Q: What does r²SCAN with semicore states give for an O atom (bonded to 1 In, 1 Ga and 1 Zn at 1.81 to 2.06 Å) in non-crystalline In–Ga–Zn oxide with [In]:[Ga]:[Zn] = 1:1:4 (defect-free, melt-quenched sample 5) (remark: such values missed their lab check; a learned potential made the glass)?
A: The ¹⁷O C_Q is 4.93 MHz.

Q: What does harmonic transition-state theory on rev-vdW-DF2 give for the elementary step Ru(cyclo[CH2CHCHCHCHCH])* → Ru* + cyclo[CH2CHCHCHCHCH]* over RuAl(110) with mixed Al/Ru termination (remark: this method missed its lab check on barriers; an adsorbate's ring lies on the surface, and has nearly left its metal; DFT didn't follow the whole path; further bonds break past the saddle)?
A: The log10 of the forward rate coefficient in s⁻¹ at 200 °C is 0.8, the log10 of the forward rate coefficient in s⁻¹ at 300 °C is 3.0 and the log10 of the forward rate coefficient in s⁻¹ at 400 °C is 4.5.

Q: What does harmonic transition-state theory on r²SCAN+rVV10//rev-vdW-DF2 give for cyclo[CH(O)CHCHCH2CHCH]* + O* → cyclo[CH(O)CHCHCHCHCH]* + OH* on Rh(100) (remark: the same calculation in rev-vdW-DF2 missed its lab check on barriers; a lower minimum than the products' lies just after the saddle)?
A: The log10 kb (s⁻¹ per site, unit coverages) at 300 °C is -0.8.

Task: estimate the B2GP-PLYP-D3(BJ)//ωB97X-D3(BJ) result for gaseous VCp(OH)⁺ (triplet, cation of: (cyclopentadienyl)(hydroxo)vanadium) (remark: the singlet is spin-contaminated, so the true gap is probably about twice this).
Answer: electronic energy difference (singlet minus triplet) 0.34 eV

Task: estimate the hybrid DFT (HSE06) result for Al on Ga's site next to Be on Ga's site in β-Ga2O3 in C2/m (charge 0, spin 1/2, on the Ga site with 4 O at a mean 1.84 Å and the Ga site with 6 O at a mean 2.00 Å, about C1 symmetry, nucleus: Ga with 6 O at 1.94 to 2.09 Å, 4.2 Å from the atom with the most spin) (remark: the isotropic part lacks core polarization).
Answer: ⁶⁹Ga isotropic hyperfine coupling -3.18 MHz and ⁶⁹Ga anisotropic hyperfine parameter b (A∥ = a + 2b) 0.23 MHz

Task: estimate the HSE06 on r²SCAN+rVV10 geometries result for a perovskite SrTiO3/SrHfO3 (001) superlattice (2 and 2 cation planes in turn, stress-free, space group Pmc21) (remark: not checked against measurements).
Answer: calculated band gap 4.2 eV

Q: What does r²SCAN-D4/SMD//B3LYP-D4 with no outer waters and a literature proton hydration energy give for the aqueous equilibrium [Co(C3H4N2)2(H2O)4]²⁺ ⇌ [Co(C3H4N2)2(OH)(H2O)2]⁺ + H2O + H⁺ (ligand, in any protonation state: imidazole) (remark: the same calculation in ωB97M-V/SMD missed its lab check; the method's mean absolute error on like measurements is 4.0 log units)?
A: The pK_a at 25 °C is 9.4.

Task: estimate the r²SCAN+rVV10 result for the band of the Si-O stretch of O bonded to Hf and Si (mixed with the Hf-O stretch of O bonded to Hf and Si; one mode per cell) at the reacting site before the step O-HfBr3* + H → O-HfBr2* + HBr (earlier: HfBr4 binds at O-H and loses Br as HBr) on hydroxylated α-cristobalite SiO2(101) (single silanols, 4.9 OH/nm²) (cell area 1.6 nm²) (remark: not checked against measurements).
Answer: IR band intensity per simulation cell (electric field along the surface normal) 390 km/mol

Q: What does DFT (r2SCAN) give for a Ga atom (with a share of the trapped electrons; neighbours O at 1.91, 1.96 and 2.01 Å; nearest metal In at 2.78 Å; 1.56 Å from the defect) at an O vacancy with one H 2.2 Å away (charge -1; as H on metal; the missing O was bonded to 3 In and 1 Ga; the metals nearest to the vacant site are Ga at 1.6 Å, In at 2.2 Å, In at 2.5 Å, In at 2.5 Å and Ga at 3.4 Å) in non-crystalline In–Ga–Zn oxide with [In]:[Ga]:[Zn] = 2:1:2 (remark: not checked against measurements; a learned potential made the glass; it may ionize in a larger cell; metals trap two of the electrons, and in HSE06 such forms are almost never as stable as charge +1; without the cell's charged background, about 0.2 eV higher per unit of positive charge; with the core hole its sign may differ)?
A: The ΔEB(Ga 1s, initial state) with respect to the pristine-film Ga average is 0.28 eV and the Ga 1s binding energy shift in the initial-state approximation, relative to the same atom without the defect is 0.03 eV.

Q: What does B3LYP-D4/C-PCM give for the third transition structure in water-induced Si-N bond breaking of the Si(OH)3-NHSiH3 model cluster of silicon nitride, in aqueous solution (4 further explicit waters, in pure water, associative path; at this point: 2 H transfers)?
A: The internuclear distance of the scissile Si–N bond to the leaving group is 1.981 Å and the imaginary frequency magnitude is 750 1/cm.

Task: estimate the DFT-PBEsol result for the band of the O-H stretch of OH bonded to two Zr (one mode per cell) at the reacting site after the step O-H* + HfCl4 → O-HfCl3* + HCl on hydroxylated m-ZrO2(-111) (4.5 μ-OH per nm²) (cell area 1.3 nm²) (remark: such values missed their lab check in r2SCAN+rVV10; the product may have lower forms).
Answer: harmonic frequency 3598 1/cm

Q: What does DFT (r2SCAN) give for Si substituting for O in ZnInGaO4 in R3m (Si_O in an ordered model, O site with 1 Zn / 3 In nearest neighbours, defect charge +4, Si displaced from the lattice site, interstitial-plus-vacancy-like)?
A: The d(Si–O) for the 3 closest O neighboring Si or its starting site is 1.63 Å, the distance r(Si–O) to the 4th nearest O (counting atoms neighbouring Si or its site before relaxation) is 1.69 Å, the interatomic distance between Si and the closest of the indium atoms neighboring it or its unrelaxed position is 2.81 Å, the d(Si–In) for the 2nd–3rd closest In neighboring Si or its starting site is 3.62 Å and the interatomic distance between Si and the closest of the zinc atoms neighboring it or its unrelaxed position is 5.21 Å.

Q: What does hybrid DFT (HSE06) give for Si substituting for Al neighboring Y substituting for Al in wurtzite AlN (most stable geometry for each charge state) (remark: not checked against measurements)?
A: The P_min (q = -1, EF at VBM), lowest principal value of the elastic dipole tensor Pij (P > 0 for expansion) is 11.4 eV, the middle eigenvalue of the elastic dipole tensor, charge state -1, EF at the valence band maximum (positive for lattice expansion) is 18.2 eV and the largest principal elastic dipole component, q = -1, Fermi level referenced to and set at the VBM (positive sign for lattice dilation) is 26.5 eV.

Q: What does CCSD(T)//ωB97X-D3(BJ) give for the gas-phase dipolar dissociation e⁻ + Pt(C2H4)(CO)2 → Pt(C2H4)(CO)⁻ + CO⁺ + e⁻ (remark: not checked against measurements)?
A: The reaction threshold energy from thermochemistry at 0 K is 14.53 eV.

Task: estimate the LAK on r²SCAN geometries result for an O atom (bonded to 2 In and 1 Ga at 1.80 to 2.22 Å) in amorphous In-Ga oxide (In:Ga = 1:2) (defect-free, quenched sample 7) (remark: such values missed their lab check; a learned potential made the glass).
Answer: ¹⁷O C_Q 3.90 MHz

Task: estimate the HSE06 on r²SCAN geometries result for interstitial Co at the extrinsic stacking fault on (111) in Ge in Fd-3m (in the q = +1 charge state) (remark: not checked against measurements).
Answer: segregation energy at the most favorable site in or next to the fault (negative if bound) -0.040 eV

Q: What does r²SCAN + transition-state theory give for H interstitial in amorphous In-Mg-O (In:Mg = 5:1) (averaged over samples) (remark: a learned potential made the glass; the activation energy is too high, to judge by measurements on In-Ga-Zn oxides)?
A: The log10 diffusion coefficient (cm²/s) of the defect with charge +1 at T = 100 °C is -18.1, the log10 diffusion coefficient (cm²/s) of the defect with charge +1 at T = 200 °C is -14.6, the log10 diffusion coefficient (cm²/s) of the defect with charge +1 at T = 300 °C is -12.3 and the log10 diffusion coefficient (cm²/s) of the defect with charge +1 at T = 400 °C is -10.8.

Task: estimate the DLPNO-CCSD(T)/CBS//B3LYP-D4 plus ωB97M-V/SMD solvation with no outer waters result for the ligand exchange reaction [Pd(C2H3N3)(H2O)3]²⁺ + C2H3N3 → [Pd(C2H3N3)2(H2O)2]²⁺ + H2O in water (ligand, in any protonation state: 1,2,4-triazole) (remark: the same calculation in ωB97M-V/SMD missed its lab check; the method's mean absolute error on like measurements is 9.5 log units).
Answer: log10 K_assoc at T = 25 °C 9.3

Q: What does optB88-vdW//rev-vdW-DF2 give for the reaction Co(iPr-dad)2* → Co(iPr-dad)* + iPr-dad* on Si-terminated CoSi2(111) precovered with 5.4 Cl per nm² (1.49 nm² cell, iPr-dad: 1,4-diisopropyl-1,4-diazabutadiene) (remark: the same calculation in rev-vdW-DF2 missed its lab check on clean surfaces' barriers; DFT didn't follow the whole path; it binds differently on the clean surface)?
A: The coverage-induced shift of the transition-state energy from its clean-surface value, both relative to the gas phase is 0.47 eV.

Task: estimate the optB88-vdW//rev-vdW-DF2 result for an adlayer of cod on Al/Cu-terminated η2-CuAl(001) (axes b < c < a) (1.23 nm² cell, cod: 1,5-cyclooctadiene) (remark: not checked against measurements; the surface itself rearranges).
Answer: average binding energy per adsorbate at 3.2 per nm², with negative meaning bound -1.22 eV

Task: estimate the r²SCAN with semicore states result for an In atom (bonded to 5 O at 2.07 to 2.45 Å) in amorphous In-Zn-O with In:Zn = 5:1 (defect-free, melt-quenched sample 3) (remark: such values missed their lab check, which had only other elements; a learned potential made the glass).
Answer: ¹¹⁵In quadrupolar coupling constant C_Q -247 MHz

Q: What does PBEsol on HSE06 geometries give for C substituting for O neighboring Mg substituting for Hf in monoclinic HfO2 in P2_1/c (Q = 0, S = 1, O site, CN 3, avg. d(O–Hf) = 2.08 Å, ~C1) (remark: such values missed their lab check; the ground state is unsure; not corrected for spin contamination; values under 150 MHz may be the supercell's)?
A: The spin-spin contribution to the zero-field splitting D is 13982 MHz and the spin-spin ZFS parameter abs(ESS) is 130 MHz.

Q: What does optB86b-vdW give for a Janus MoSSe homobilayer with atomic sequence S-Mo-Se-Se-Mo-S and stacking sequence AbA BcB from bottom to top (under +4% biaxial strain, stacking listed bottom to top, anions in uppercase) (remark: not checked against measurements)?
A: The electrostatic potential difference (vacuum above minus vacuum below) is -53.8 mV, the wavenumber of the rigid-layer shear mode is 19.8 1/cm, the interlayer breathing mode frequency in the rigid-layer approximation is 32.4 1/cm, the EVB(K) − E_(VB−1)(K) is 61 meV and the ⟨φ⟩_top − ⟨φ⟩_bottom (layer averages of the electrostatic potential at the atoms) is -51.6 mV.

Q: What does rev-vdW-DF2//r²SCAN+rVV10 give for the reaction Ga* + 3 F* + 2 Hdmae(g) → Ga vacancy + GaF(dmae)2(g) + 2 HF(g) (dmae = 2-dimethylaminoethoxide) at a top Ga atom (originally bonded to 5 F) on five-coordinate site of GaF3(01-12) (2.01 nm² surface cell) (remark: r2SCAN+rVV10 missed its lab check on which materials etch)?
A: The overall reaction energy per removed atom is 2.51 eV.

Task: estimate the RPBE result for ZrN in Fm-3m (under equibiaxial tensile strain in the (111) plane, relaxed along the normal) (remark: not checked against measurements; in r2SCAN an instability sets in before the peak).
Answer: ideal biaxial tensile strength σid (first peak in true stress) 42.2 GPa and nominal equibiaxial strain at the stress maximum 18 %

Q: What does HISS give for Al substituting for Ga neighboring Li substituting for Ga in alpha-GaN (total magnetic moment 1 μB for q = -1 and 0 μB for q = -2) (remark: such values missed their lab check)?
A: The vertical transition energy for radiative electron capture, initial charge state -1 is 1.55 eV, the vertical optical transition energy for electron ionization at q = -2 is 3.30 eV, the Eem^vert (h⁺ capture, initial q = -2) is 0.75 eV and the Franck-Condon photoionization energy for hole release from charge -1 is 2.51 eV.

Q: What does PBEsol ΔSCF on r²SCAN+rVV10 geometries give for an N atom (bonded to 2 H and N) of intact adsorbed N2H4 on pristine In0.5Ga0.5As (110) facet (areal coverage of 0.69 per square nanometer) (remark: its lab check passed, but had no case like this; the alloy is an ordered stand-in)?
A: The N 1s core-level binding energy (CLBE, from the surface's pre-adsorption vacuum level, aligned to one measured peak) is 404.62 eV.

Task: estimate the rev-vdW-DF2 result for solid Cu2(C10H21N2)2 (C10H21N2 has SMILES CCC(C)N=C(C)[N-]C(C)CC) (molecular crystal, C2/c, Z = 2 (primitive cell), ordered model of the disordered structure) (remark: this method missed its lab check on differences between like compounds; melting and decomposition are ignored; this method overstates metal-organics' vapor pressures, on average over tenfold; the crystal's structure is less sure, from a coarse mesh; a very soft mode may overstate the entropy and pressure; this functional's sublimation energies depend on the pseudopotentials).
Answer: common logarithm of the equilibrium vapor pressure in Pa at 125 °C 0.0

Q: What does r²SCAN-D4//ωB97X-D3(BJ) give for the gas-phase protolysis TiCpCl3 + HCOOH → Ti(HCOO)Cl3 + CpH (remark: the same calculation in ωB97M-V missed its lab check on transition metals' reaction enthalpies)?
A: The enthalpy of reaction at 298 K is 37.0 kJ mol⁻¹.

Task: estimate the HISS result for Ir on Si's site in 3C-SiC in F-43m (net spin 0 μB at charge +1 and 1 μB at charge 0) (remark: this method missed its lab check).
Answer: (+1/0) CTL above the VBM 2.12 eV and (+1/0) CTL below the CBM 0.63 eV

Q: What does ωB97M-V/SMD//B3LYP-D4 give for aqueous-phase Zn–O bond scission by HF in the Zn(OH)(H2O)2–OZn(OH)(H2O)2 cluster model of In-, Ga-, Zn- or Sn-based oxides (IGZO, ITO, etc.) (3 extra explicit H2O, [etchant] = 1 M, incoming ligand coordinates to the metal first) (remark: this method missed its lab check; includes the metal's uptake of water; the metal may hold too few waters; forms with a further bridge, which can be much lower, were left out)?
A: The Gibbs free energy of association of the separated reactants into the reactant complex at 25 °C is -34.5 kJ mol⁻¹ and the first transition-state free energy referenced to the reactants at infinite separation (zinc–fluorine bond formation, 25 °C) is -24.5 kJ mol⁻¹.

Task: estimate the DFT (r2SCAN) result for an O atom (bonded to 2 Ga and 2 Zn; to 2 Ga and 1 Zn without the defect; 3.75 Å from the defect) at an O vacancy with one H 2.0 Å away (charge -1; as H on metal; the missing O was bonded to 2 Ga and 2 Zn; the metals nearest to the vacant site are Ga at 1.5 Å, Zn at 1.6 Å, Ga at 2.0 Å, Zn at 2.7 Å and Zn at 2.8 Å) in amorphous Ga-Zn-O with Ga:Zn = 2:1 (remark: such values missed their lab check; a learned potential made the glass; metals trap two of the electrons; the sign means little, as η is near 1).
Answer: ¹⁷O C_Q -3.14 MHz and quadrupolar asymmetry parameter ηQ 0.92